First-principles data

BEEF-vdW on rev-vdW-DF2 geometries run on clean wurtzite ZnO(10-10), ordered monolayer of the phosphonic acid C11H23O3P (R-PO(OH)2 → RPO3H* + H*, R = undec-10-enyl, H* on a surface anion), 1-molecule cell, 2.98 molecules/nm² (remark: this kind of calculation missed its lab check; such changes were mostly too negative) finished: ΔΦ (vacuum level shift, no band bending) = -0.34 eV
r2SCAN+rVV10 with spin–orbit coupling run on h-BN (monolayer, free-standing), defect: CH2_N (remark: the same atoms are lower as another defect; such values missed their lab check) finished: (0/+1) CTL above the VBM = 1.82 eV, vacuum-referenced (+1/0) charge transition level = -4.22 eV, (-1/0) CTL above the VBM = 2.28 eV, vacuum-referenced (0/-1) charge transition level = -3.77 eV
a collision-limit estimate on r2SCAN-D4//PBE0-D3(BJ) run on gas-phase reaction ReMe(CO)5 → Re(CO)5 + Me (remark: not checked against measurements) finished: log10 of an upper bound on the high-pressure rate constant in s⁻¹ at 200 °C = -5.0, log10 of an upper bound on the high-pressure rate constant in s⁻¹ at 300 °C = -1.0, log10 of an upper bound on the high-pressure rate constant in s⁻¹ at 400 °C = 1.8
DFT-r2SCAN run on non-crystalline InGaZnO4, In atom (bonded to 6 O; 2.69 Å from the defect) at interstitial H (charge +1; as a hydroxyl; nearest metals Ga at 2.6 Å, In at 2.7 Å, In at 2.7 Å, Ga at 3.0 Å and Zn at 3.4 Å) (remark: such values missed their lab check, which had only other elements; a learned potential made the glass; includes a lasting rearrangement of the glass) finished: C_Q(¹¹⁵In) = -248 MHz, electric-field-gradient (EFG) asymmetry η = 0.25
DFT-HSE06 run on wurtzite gallium nitride, (Al_Ga + Li_Ga) complex, charge -1, spin 1/2, about C1 symmetry, nucleus: N with 3 Ga at 1.94 Å, with the most spin finished: p-projected spin magnetization within the atom's PAW sphere = 0.519 electrons
RPBE on r2SCAN geometries run on W (space group Pm-3n), Mn migration by the interstitial mechanism (remark: not checked against measurements) finished: solution energy at the highest saddle point, relative to bulk Mn = 5.59 eV
DFT-r2SCAN run on fluorite calcium fluoride, (Y_Ca + F_i) complex, ground-state configuration in each charge state (remark: not checked against measurements) finished: charge-state +1 relaxation volume, Fermi level pinned to the valence band edge = 6.3 Å3, relaxation volume in charge state +1 with the Fermi level at the conduction band minimum = 17.0 Å3
RPBE on rescaled r2SCAN geometries run on WSi2 (space group I4/mmm), free-standing 1.14 nm thick (110) film, 5 atomic layers, with 5.6 H atoms/nm² adsorbed in an ordered layer on the top face, 300 K, current along [1-10] (remark: not checked against measurements) finished: ballistic conductance per unit width at E − EF = -0.2 eV = 7.30 G₀/nm, ballistic conductance per unit width at E − EF = -0.1 eV = 6.55 G₀/nm, ballistic conductance per unit width at E − EF = +0.1 eV = 6.33 G₀/nm, ballistic conductance per unit width at E − EF = +0.2 eV = 6.07 G₀/nm
DFT-HSE06 run on zircon-type hafnium silicate, Ge_Hf, N↑ − N↓ equivalent to 1 μB at q = +1 and 0 μB at q = 0 finished: ΔQ (+1/0) = 2.59 amu^½ Å, largest atom displacement on changing charge state, +1/0 = 0.18 Å
DFT-PBEsol run on isolated V adatom on a 1T-HfS2 monolayer (remark: the same calculation in r2SCAN+rVV10 missed its lab check on barriers) finished: ΔE_hop, easy direction = 1.136 eV
DFT-HSE06 run on m-zirconia, Rh_Zr, charge +1, spin 1, about C1 symmetry, nucleus: Rh with 6 O at 1.82 to 2.14 Å, part of the defect and with the most spin finished: ∫(ρ↑ − ρ↓) dV over the atom's Voronoi cell = 1.137 electrons, PAW-sphere s spin population of the atom = 0.003 electrons, integrated d spin density inside the atomic PAW sphere = 1.123 electrons, f-projected spin magnetization within the atom's PAW sphere = 0.001 electrons
DFT-PBEsol run on α-cristobalite SiO2(101) slab bearing 4.9 single silanols (≡Si-OH) per square nanometer of surface, band of the Si-O stretch of OH bonded to Si (mixed with the motion of the slab's own bonds; the higher in wavenumber of 2 such; 2 modes per cell) at the reacting site before the step O-HfCl3* + N2H4 → O-HfCl2(NHNH2)* + HCl (earlier: HfCl4 binds at O-H and loses Cl as HCl), slab model with a cell area of 1.6 nm² (remark: not checked against measurements) finished: infrared band strength per cell for out-of-plane polarisation = 4.5 km/mol
DFT-r2SCAN run on α-tin monoxide, (V_O + H_i) complex, charge +1, Cs but nearly D2d symmetry, local vibrational mode: the highest of 3 (remark: the H fills the vacancy) finished: harmonic vibrational wavenumber = 874 cm⁻¹, harmonic vibrational frequency (72-site supercell, single k-point) = 857 cm⁻¹, harmonic frequency with the defect's H replaced by D = 640 cm⁻¹
harmonic transition-state theory on optB88-vdW//rev-vdW-DF2 run on O loss from MoO2Br2* to give MoOBr2* and O* on the Si-terminated (110) facet of Mo3Si already carrying 17.7 Mo adatoms per nm², periodic surface cell of 1.35 square nanometres (remark: the same calculation in rev-vdW-DF2 missed its lab check on clean surfaces' barriers; it may split as it lands; the barrier may be too high, as the path starts above the reactants' lowest state; may be too fast, as any rise to the separated fragments isn't counted) finished: log10 k_fwd (s⁻¹) at 200 °C = 7.6, log10 k_fwd (s⁻¹) at 300 °C = 8.4, log10 k_fwd (s⁻¹) at 400 °C = 9.0
harmonic transition-state theory on RPBE//rev-vdW-DF2 run on reaction NiCp(NO)* → Ni(cyclo[CCHCHCHCH])(NO)* + H* on Ni/Si-terminated NiSi(111) precovered with 1.9 (Cp) per nm², periodic surface cell of 1.54 square nanometres (remark: may be too fast, as any rise to the separated fragments isn't counted) finished: log10 k_fwd (s⁻¹) at 200 °C = -3.2, log10 k_fwd (s⁻¹) at 300 °C = -0.4, log10 k_fwd (s⁻¹) at 400 °C = 1.5, log10 γ (reaction probability per gas-phase collision with the surface, no blocking by the layer, 300 °C) = -9.1
DFT-PBEsol run on Ru transport along the coincidence interface of Cu(111) with Ti(0001), heterointerface cell of 4:3 surface cells at 30°, Ti lattice strained to fit by -0.6% and -0.6% (remark: the same calculation in r2SCAN missed its lab check; an idealized interface; metastable, as the host can rebuild around the defect) finished: diffusion activation energy along [-101], including any defect formation = 1.59 eV, diffusion activation energy along [1-21], including any defect formation = 1.59 eV
RPBE//r2SCAN+rVV10 run on clean GaAs(001)-β2(2×4), reaction H2O(g) → OH* + H* (dissociative adsorption; OH goes to the Ga atom and H to the As atom) at a threefold atom at the trench's edge and the dimer atom that it bears (bare Ga and bare As), 2.55 nm² cell (remark: r2SCAN+rVV10 missed its lab check on barriers) finished: activation barrier relative to the adsorbed state = 1.18 eV, ETS − E(separated reactants) = 0.90 eV, activation energy for the back reaction = 0.98 eV
DFT-r2SCAN run on bixbyite indium oxide, Co_In, In site surrounded by 6 O atoms averaging 2.18 Å away, m_tot(q = +1) = 1 μB, m_tot(q = 0) = 2 μB, q = 0 not in its ground-state configuration (remark: a lower electronic state was found; the host also self-traps holes; from an extrapolated curve; such barriers missed their lab check, and real ones can be far lower) finished: classical hole trapping barrier from configuration-coordinate potential energy curves, defect charge 0 before capture = 0.03 eV
DFT-r2SCAN run on an extra Ir atom in amorphous AlN, charge +3, Fermi level at mid-gap, mean over cells' lowest sites (remark: not checked against measurements; a learned potential made the glass; charge or spin leaves the guest in some cells) finished: incorporation energy with respect to bulk Ir = 5.67 eV, formation energy with μ_Ir set to the energy of an isolated Ir atom = -1.43 eV
ωB97M-V/SMD//B3LYP-D4 run on aqueous HCl + TiF3(OSi(OH)3) reaction that gives Si(OH)4 + TiF3Cl, 1 M undissociated species in pure water, implicit solvent only (remark: checked against only a few measurements) finished: Gibbs free energy of reaction at 25 °C = 1.2 kJ/mol, electronic energy difference ΔEel (products minus reactants) = 5.4 kJ/mol
DFT-PBEsol run on diffusion of Zn along the coincidence interface between Ir(111) and Ti-terminated TiN(111), commensurate 16:13 interface supercell, rotated 13.9°, TiN strained 0.8%/0.8% (remark: the same calculation in r2SCAN missed its lab check; an idealized interface; metastable, as the host can rebuild around the defect) finished: migration energy of the substitutional zinc–iridium vacancy complex along [-101] = 2.59 eV, migration energy of the substitutional zinc–iridium vacancy complex along [1-21] = 2.59 eV
ωB97M-V/C-PCM//B3LYP-D4 run on wet-etch step in which H3PO4 in water breaks the Zr-O bond of the ZrO2 cluster model Zr(OH)3-OZr(OH)3, with 1 additional explicit H₂O, etchant 1 mol/L, path beginning with the incoming ligand binding to the metal (remark: this method missed its lab check; includes the metal's uptake of water; the metal may hold too few waters; forms with a further bridge, which can be much lower, were left out) finished: reactant-complex free energy at 25 °C, referenced to the free reactants = -23.7 kJ/mol, ΔG for forming the first intermediate, with the bond unbroken and a new non-water ligand on the metal, from the separate reactants at 25 °C = -96.9 kJ/mol, free energy of the hydrogen-transfer transition state TS2 with respect to the isolated reactants at 25 °C = -63.2 kJ/mol, Gibbs free energy of the second intermediate (bond intact, new non-water ligand on the metal) relative to the separated reactants at 25 °C = -93.7 kJ/mol, relative Gibbs energy of the third transition state (Zr-O bond formation, 25 °C, separated reactants = 0) = -60.3 kJ/mol, relative Gibbs energy of IM3 (bond unbroken, new non-aqua ligand on the metal center, separated reactants = 0, 25 °C) = -127.4 kJ/mol
DFT-HSE06 run on cubic ordered Mg0.125Zn0.875Se (space group F-43m, #216), F_i, ordered phase of the alloy finished: nearest-neighbour F–Mg distance, charge state +1 = 1.93 Å
HSE06 ΔSCF on r2SCAN+rVV10 geometries run on hydroxylated hexagonal La2O3(0001), with 10.0 OH per nm², N atom (in C6H18N3Zr; bonded to 2 C and Zr; accepting an H bond from O; one of 3 alike) of the adsorbed product of the step O-H* + Zr(NMe2)4 → O-Zr(NMe2)3* + HNMe2, coverage 0.83 per nm² (remark: not checked against measurements; one of several forms of this termination; the surface is metastable, as it has a lower form; the product may have lower forms; a little less sure, as it converged slowly) finished: N 1s BE shift vs. N bonded to 2 C and Zr in TDMAZ vapor = -1.90 eV